[rev-vdW-DF2] dissociation of adsorbed Rh(CH2CHCH2) into adsorbed Rh(CH2CCH2) and an adsorbed H atom on Si-terminated MnP-type RhSi(011) (axes b < a < c) (remark: the barrier may be too low, as DFT didn't follow the whole path): dTS(C-H), breaking bond = 1.62 angstrom, imaginary frequency of the transition state (magnitude, rigid slab) = 678 cm^-1, net atomic Bader charges summed over the adsorbate in the transition state = -0.41 e, ZPE difference between transition state and initial state = -0.18 eV
[rev-vdW-DF2] the reaction CCHCH2CCCH2CH2CHO* → CCHCH2CCCH2CH2CO* + H* on Ru(0001): dTS(C-H), breaking bond = 1.55 angstrom, imaginary frequency of the transition state (magnitude, rigid slab) = 608 cm^-1, net atomic Bader charges summed over the adsorbate in the transition state = -1.61 e, ZPE difference between transition state and initial state = -0.17 eV
[rev-vdW-DF2] the reaction CH3NCH* → CH3NC* + H* on Rh(111): dTS(C-H), breaking bond = 1.42 angstrom, imaginary frequency of the transition state (magnitude, rigid slab) = 598 cm^-1, net atomic Bader charges summed over the adsorbate in the transition state = -0.30 e, ZPE difference between transition state and initial state = -0.16 eV
[rev-vdW-DF2] reaction CH4* → CH3* + H* on Si-terminated ZrSi2(021) (axes c < a < b): dTS(C-H), breaking bond = 1.66 angstrom, imaginary frequency of the transition state (magnitude, rigid slab) = 592 cm^-1, net atomic Bader charges summed over the adsorbate in the transition state = -0.72 e, ZPE difference between transition state and initial state = -0.12 eV
[rev-vdW-DF2] the reaction CH3CCH* → CH3CC* + H* on Al/Sc-terminated Al3Sc(111): dTS(C-H), breaking bond = 1.57 angstrom, imaginary frequency of the transition state (magnitude, rigid slab) = 1105 cm^-1, net atomic Bader charges summed over the adsorbate in the transition state = -1.90 e, ZPE difference between transition state and initial state = -0.17 eV
[rev-vdW-DF2] the reaction CHNH2* → CNH2* + H* on Si-terminated tetragonal MoSi2(112): dTS(C-H), breaking bond = 1.64 angstrom, imaginary frequency of the transition state (magnitude, rigid slab) = 771 cm^-1, net atomic Bader charges summed over the adsorbate in the transition state = -1.40 e, ZPE difference between transition state and initial state = -0.15 eV
[rev-vdW-DF2] the reaction cyclo[CH2CH2CH2CH2CH2CH2CH2CH2]* → cyclo[CH2CH2CH2CH2CH2CH2CH2CH]* + H* on Al-terminated θ-CuAl2(001): dTS(C-H), breaking bond = 1.58 angstrom, imaginary frequency of the transition state (magnitude, rigid slab) = 1281 cm^-1, net atomic Bader charges summed over the adsorbate in the transition state = -0.98 e, ZPE difference between transition state and initial state = -0.19 eV
[rev-vdW-DF2] CH3NHCH2* → CH3NHCH* + H* on Ir(111): dTS(C-H), breaking bond = 1.44 angstrom, imaginary frequency of the transition state (magnitude, rigid slab) = 709 cm^-1, net atomic Bader charges summed over the adsorbate in the transition state = 0.00 e, ZPE difference between transition state and initial state = -0.15 eV
[rev-vdW-DF2] CH3CO* → CH2CO* + H* on Mo(110): dTS(C-H), breaking bond = 1.55 angstrom, imaginary frequency of the transition state (magnitude, rigid slab) = 992 cm^-1, net atomic Bader charges summed over the adsorbate in the transition state = -1.27 e, ZPE difference between transition state and initial state = -0.13 eV
[rev-vdW-DF2] reaction Pt(CH3)2(a) → Pt(CH2)(CH3)(a) + H(a) on PtSi(011), Si termination, b < a < c axis convention: dTS(C-H), breaking bond = 1.77 angstrom, imaginary frequency of the transition state (magnitude, rigid slab) = 760 cm^-1, net atomic Bader charges summed over the adsorbate in the transition state = -0.64 e, ZPE difference between transition state and initial state = -0.14 eV
[rev-vdW-DF2] CH3O* → HCHO* + H* on the Mo/N-terminated β-Mo2N(001) surface: dTS(C-H), breaking bond = 1.62 angstrom, imaginary frequency of the transition state (magnitude, rigid slab) = 763 cm^-1, net atomic Bader charges summed over the adsorbate in the transition state = -0.82 e, ZPE difference between transition state and initial state = -0.15 eV
[rev-vdW-DF2] surface reaction CH3C(N)NC(CH2)O* + O* ⟶ CH3C(N)NC(CH)O* + OH* on the Cu(111) slab: dTS(C-H), breaking bond = 1.42 angstrom, r(H···O) of the newly forming bond in the transition structure = 1.28 angstrom, imaginary frequency of the transition state (magnitude, rigid slab) = 1484 cm^-1, net atomic Bader charges summed over the adsorbate in the transition state = -2.04 e, ZPE difference between transition state and initial state = -0.16 eV